With PBEsol, we obtain for cubic strontium titanate (-3% biaxial strain in the (111) plane, other dimensions held) a strain energy Es of 32.92 meV/atom and an average in-plane stress (tensile positive) of -15.47 GPa.
Calculations on ScGaAlN₃ in I4mm (+3% uniaxial strain along [110], other dimensions held) with MACE-MPA-0 (machine-learned potential) yield a strain energy Es of 8.109 meV/atom and an axial stress under uniaxial loading (tensile positive) of 8.072 GPa.
Calculations on half-Heusler MgCuSb (+1.5% biaxial strain in the (001) plane) with PET-MAD-S 1.6 (machine-learned potential) yield a strain energy Es of 3.061 meV/atom and an average in-plane stress (tensile positive) of 1.623 GPa.
With PET-OMat-S (machine-learned potential), we obtain for TiTaSiGe in Pmmm (-2% biaxial strain in the (001) plane) a strain energy Es of 6.723 meV/atom and an average in-plane stress (tensile positive) of -3.488 GPa.
Calculations on ZrPtSe₄ in P2/c (+1% biaxial strain in the (100) plane) with PBE+D3(BJ) yield a strain energy Es of 1.494 meV/atom and an average in-plane stress (tensile positive) of 1.051 GPa.
With Stillinger-Weber (force field), we obtain for ordered CdSe₀.₅S₀.₅ in P4̄m2 (+1% uniaxial strain along [100]) a strain energy Es of 0.737 meV/atom and an axial stress under uniaxial loading (tensile positive) of 0.899 GPa.
With CHGNet 0.3.0 (machine-learned potential), we obtain for HfWO₅ in Pm (+3% biaxial strain in the (100) plane) a strain energy Es of 20.60 meV/atom and an average in-plane stress (tensile positive) of 7.111 GPa.
Calculations on VSi in Amm2 (+1% uniaxial strain along [001], other dimensions held) with MACE-MPA-0 (machine-learned potential) (remark: doubtful: it relaxed to a cell whose proportions differ from the given one's by over 8%) yield a strain energy Es of 0.757 meV/atom and an axial stress under uniaxial loading (tensile positive) of 1.828 GPa.
With PET-OMat-S (machine-learned potential), we obtain for PtNiGe₂ in Pmn2₁ (+1% biaxial strain in the (001) plane, other dimensions held) a strain energy Es of 2.888 meV/atom and an average in-plane stress (tensile positive) of 2.912 GPa.
Calculations on inverse perovskite Ti₃InN (+2.25% uniaxial strain along [110]) with vdW-DF-cx yield a strain energy Es of 1.040 meV/atom and an axial stress under uniaxial loading (tensile positive) of 1.829 GPa.
Calculations on InGaPAs in I212121 (-1.5% uniaxial strain along [010], other dimensions held) with SevenNet-0 (machine-learned potential) yield a strain energy Es of 1.558 meV/atom and an axial stress under uniaxial loading (tensile positive) of -1.349 GPa.
With PBE+D3(BJ), we obtain for 3R-molybdenum disulfide (-3% biaxial strain in the (0001) plane, other dimensions held) a strain energy Es of 30.82 meV/atom and an average in-plane stress (tensile positive) of -9.900 GPa.
With MACE-MPA-0+D3(BJ) (machine-learned potential), we obtain for YLuSi₂O₇ in C2 (+2% uniaxial strain along [001]) a strain energy Es of 2.074 meV/atom and an axial stress under uniaxial loading (tensile positive) of 2.631 GPa.
With PBE, we obtain for TiNbN₂ in P4/mmm (+1% uniaxial strain along [100]) (remark: doubtful) a strain energy Es of 0.717 meV/atom.
With PBEsol, we obtain for Ru₂SnSeS₂ in Pc (+1% uniaxial strain along [010]) a strain energy Es of 1.296 meV/atom and an axial stress under uniaxial loading (tensile positive) of 2.489 GPa.
Calculations on sinoite (disilicon dinitride oxide) (-4.5% biaxial strain in the (010) plane) with PBEsol yield a strain energy Es of 47.75 meV/atom and an average in-plane stress (tensile positive) of -14.04 GPa.
With rev-vdW-DF2, we obtain for Sn₂GeSe₆ in P3̄1m (+2.4% biaxial strain in the (0001) plane) a strain energy Es of 9.159 meV/atom and an average in-plane stress (tensile positive) of 2.254 GPa.
With PET-OMAD-S (machine-learned potential), we obtain for ordered Hf₀.₄Ti₀.₆N in R3̄m (-1% uniaxial strain along [0001]) a strain energy Es of 1.003 meV/atom and an axial stress under uniaxial loading (tensile positive) of -3.138 GPa.
Calculations on Ba₂SnTiO₆ in P4/mmm (+2% uniaxial strain along [100]) with PBE yield a strain energy Es of 3.308 meV/atom and an axial stress under uniaxial loading (tensile positive) of 3.889 GPa.
Calculations on Sc₂GaAl₃N₆ in Cm (-1% biaxial strain in the (100) plane) with PET-OMAD-S+D3(BJ) (machine-learned potential) yield a strain energy Es of 3.178 meV/atom and an average in-plane stress (tensile positive) of -5.538 GPa.
Calculations on ordered Sn₀.₂₅Si₀.₂₅Ge₀.₅ in I4̄2d (+1% uniaxial strain along [001]) with PBE yield a strain energy Es of 0.580 meV/atom and an axial stress under uniaxial loading (tensile positive) of 0.777 GPa.
With LDA, we obtain for ordered SnS₀.₈Se₀.₂ in Immm (+2% biaxial strain in the (001) plane, other dimensions held) a strain energy Es of 8.377 meV/atom and an average in-plane stress (tensile positive) of 2.714 GPa.
With PET-OMat-S (machine-learned potential), we obtain for CoNiAl₂ in P4/mmm (+3% biaxial strain in the (001) plane, other dimensions held) a strain energy Es of 20.49 meV/atom and an average in-plane stress (tensile positive) of 8.589 GPa.
With Tersoff (force field), we obtain for 3C-SiC in F-43m (+2% biaxial strain in the (111) plane) a strain energy Es of 13.93 meV/atom and an average in-plane stress (tensile positive) of 11.00 GPa.
Calculations on Cs₂HgF₄ in I4/mmm (-1.5% biaxial strain in the (001) plane) with MACE-MPA-0+D3(BJ) (machine-learned potential) yield a strain energy Es of 1.808 meV/atom and an average in-plane stress (tensile positive) of -0.862 GPa.
Calculations on a sheet of PbZnTe₂ (+1% biaxial strain in its plane) with PBE yield a strain energy Es of 1.451 meV/atom and a mean in-plane 2D stress (positive = tensile) of 0.590 N/m.
Calculations on ordered Mg₀.₅Zn₀.₅O in Pmn2₁ (+3% uniaxial strain along [010], other dimensions held) with rigid-ion Morse (force field) yield a strain energy Es of 4.511 meV/atom and an axial stress under uniaxial loading (tensile positive) of 3.937 GPa.
Calculations on ordered Ge₁.₅Si₁.₅N₄ in Cc (-0.5% biaxial strain in the (100) plane) with PET-OMAD-S (machine-learned potential) yield a strain energy Es of 0.654 meV/atom and an average in-plane stress (tensile positive) of -1.881 GPa.
With PBEsol, we obtain for Hf2ZrSiO8 in I-4m2 (-1.5% biaxial strain in the (001) plane) a strain energy Es of 6.536 meV/atom and an average in-plane stress (tensile positive) of -5.725 GPa.
With LDA, we obtain for CuPt-ordered In₀.₅Ga₀.₅Sb in R3m (-1% biaxial strain in the (0001) plane) a strain energy Es of 2.028 meV/atom and an average in-plane stress (tensile positive) of -1.083 GPa.
Calculations on ordered Ge₀.₄Si₀.₆ in R3m (+2.4% shear strain between [11-20] and [0001]) with Tersoff (force field) yield a strain energy Es of 1.885 meV/atom and a shearing stress of 1.198 GPa.
With PET-OMAD-S (machine-learned potential), we obtain for Ta₂WPtSi₄ in Pm (+1.5% uniaxial strain along [010]) a strain energy Es of 1.101 meV/atom and an axial stress under uniaxial loading (tensile positive) of 1.565 GPa.